DFT results

PBE+D3 run on monoclinic GaIn3Se3S [Pm] (remark: doubtful: it includes the strain energy of another functional's geometry) finished: ΔH_mix relative to In3GaSe4 (Pm) and In3GaS4 (Pm) = -0.233 meV atom⁻¹